Computed values

FeB-type YNi [Pnma, no. 62], (010) surface plane, 4.1-Å-thick slab by DFT (PBE) -> avg. NN distance r<sub>NN</sub> 2.496 Å, distance between the top and bottom atomic planes of the slab 2.087 Å, shortest interatomic distance 2.330 Å
CaF2-type AuIn<sub>2</sub>, (111) surface plane, 7.7-Å-thick slab by DFT (PBE) -> avg. NN distance r<sub>NN</sub> 2.899 Å, distance between the top and bottom atomic planes of the slab 5.895 Å, shortest interatomic distance 2.891 Å
cristobalite-type AlPO<sub>4</sub> [I-4, no. 82], (100) surface plane, 10.2-Å-thick slab by DFT (PBE) -> avg. NN distance r<sub>NN</sub> 1.586 Å, distance between the top and bottom atomic planes of the slab 9.417 Å, shortest interatomic distance 1.466 Å
ordered In<sub>0.5</sub>Ga<sub>0.5</sub>Se [R3m, no. 160], isolated sheet, 2-layer slab by PBE+D3(BJ) -> avg. NN distance r<sub>NN</sub> 2.573 Å, geometric thickness (center to center of the outermost atoms) 13.30 Å, avg. interlayer spacing 8.173 Å
InGaP2 [P3m1], (11-20) surface, 4.0 Å film by DFT (PBEsol) -> avg. NN distance r<sub>NN</sub> 2.340 Å, distance between the top and bottom atomic planes of the slab 2.629 Å, shortest interatomic distance 2.290 Å
Mg1 N2 Ta1, (110) slab, ~9 Å thick ({100} of the parent cubic lattice), outermost Mg replaced by Zn by DFT (PBEsol) -> avg. NN distance r<sub>NN</sub> 2.111 Å, geometric thickness (center to center of the outermost atoms) 6.654 Å, distance from a substituted site to the nearest host atom in the film 2.127 Å
2H-LaBr<sub>2</sub>, isolated sheet, 2-layer slab by PBE+D3(BJ) -> avg. NN distance r<sub>NN</sub> 3.039 Å, geometric thickness (center to center of the outermost atoms) 10.74 Å, avg. interlayer spacing 6.889 Å
Zr, (10-10) slab, thickness of about 11 Å, with substitution of the outermost Zr by Nb by DFT (PBEsol) -> avg. NN distance r<sub>NN</sub> 2.901 Å, geometric thickness (center to center of the outermost atoms) 8.010 Å, distance from a substituted site to the nearest host atom in the film 2.825 Å
NaTaO3 [Cmcm], (100) surface, 3.6 Å film by DFT (PBE) -> avg. NN distance r<sub>NN</sub> 1.988 Å, distance between the top and bottom atomic planes of the slab 2.466 Å, shortest interatomic distance 1.877 Å
C1 O4 Si1 [C222<sub>1</sub>, no. 20], (110) surface plane, 9.0-Å-thick slab by DFT (PBE) -> avg. NN distance r<sub>NN</sub> 1.389 Å, distance between the top and bottom atomic planes of the slab 9.927 Å, shortest interatomic distance 1.188 Å
Al3 Ta1, (100) slab, thickness of about 8 Å, with substitution of the outermost Al by Pd by DFT (PBE) -> avg. NN distance r<sub>NN</sub> 2.653 Å, geometric thickness (center to center of the outermost atoms) 5.740 Å, distance from a substituted site to the nearest host atom in the film 2.611 Å
Pb3CdTe4 [R-3m], (11-20) surface, 4.5 Å film by DFT (PBEsol) -> avg. NN distance r<sub>NN</sub> 2.939 Å, distance between the top and bottom atomic planes of the slab 2.608 Å, shortest interatomic distance 2.860 Å
Ag1 In1, (100) slab, ≈7-Å-thick layer with the outermost In substituted by Al, indices in the ordered crystal's lattice basis by DFT (PBE) -> avg. NN distance r<sub>NN</sub> 2.857 Å, geometric thickness (center to center of the outermost atoms) 4.634 Å, distance from a substituted site to the nearest host atom in the film 2.833 Å
Al2 B1 P3 [I-4m2, no. 119], (100) surface plane, 5.4-Å-thick slab by DFT (PBEsol) -> avg. NN distance r<sub>NN</sub> 2.170 Å, distance between the top and bottom atomic planes of the slab 4.274 Å, shortest interatomic distance 1.940 Å
Pt1 Si2 Ti1 [Pmc2<sub>1</sub>, no. 26], (010) surface plane, 19.9-Å-thick slab by DFT (PBE) -> avg. NN distance r<sub>NN</sub> 2.502 Å, distance between the top and bottom atomic planes of the slab 18.52 Å, shortest interatomic distance 2.404 Å
ordered Cd<sub>0.5</sub>Hg<sub>0.5</sub>Te, (11-20) slab, ~9 Å thick ({110} of the parent cubic lattice), outermost Te replaced by S by DFT (PBEsol) -> avg. NN distance r<sub>NN</sub> 2.593 Å, geometric thickness (center to center of the outermost atoms) 6.531 Å, distance from a substituted site to the nearest host atom in the film 2.501 Å
S1 Se5 Ti1 Zr2 [Cm, no. 8], isolated sheet, number of layers: 1 by PBE+D3(BJ) -> avg. NN distance r<sub>NN</sub> 2.576 Å, geometric thickness (center to center of the outermost atoms) 3.284 Å, a 3.656 Å, cell length b 18.98 Å
Co3Pd4 [C2/m], (100) surface, 15.7 Å film by DFT-LDA -> avg. NN distance r<sub>NN</sub> 2.490 Å, distance between the top and bottom atomic planes of the slab 14.68 Å, shortest interatomic distance 2.454 Å
Au2 La1 Si2 [I4/mmm, no. 139], (100) surface plane, 6.6-Å-thick slab by DFT (PBE) -> avg. NN distance r<sub>NN</sub> 2.634 Å, distance between the top and bottom atomic planes of the slab 4.637 Å, shortest interatomic distance 2.406 Å
InGa2Sb3 [I-4m2], (100) surface, 4.4 Å film by r2SCAN meta-GGA -> avg. NN distance r<sub>NN</sub> 2.648 Å, distance between the top and bottom atomic planes of the slab 3.624 Å, shortest interatomic distance 2.608 Å
B2 N1 P1 [R3m, no. 160], (11-20) surface plane, 8.6-Å-thick slab by DFT-LDA -> avg. NN distance r<sub>NN</sub> 1.622 Å, distance between the top and bottom atomic planes of the slab 8.057 Å, shortest interatomic distance 1.472 Å
L12 ZnPt<sub>3</sub> [Pm-3m, no. 221], (111) surface plane, 4.5-Å-thick slab by DFT (PBE) -> avg. NN distance r<sub>NN</sub> 2.727 Å, distance between the top and bottom atomic planes of the slab 2.330 Å, shortest interatomic distance 2.715 Å
Al1 As5 Ga2 In2 [Imm2, no. 44], (100) surface plane, 4.1-Å-thick slab by DFT (PBEsol) -> avg. NN distance r<sub>NN</sub> 2.449 Å, distance between the top and bottom atomic planes of the slab 3.036 Å, shortest interatomic distance 2.399 Å
C1 N1 Zr4 [Cmmm, no. 65], (010) surface plane, 3.8-Å-thick slab by DFT (PBEsol) -> avg. NN distance r<sub>NN</sub> 2.218 Å, distance between the top and bottom atomic planes of the slab 2.903 Å, shortest interatomic distance 2.206 Å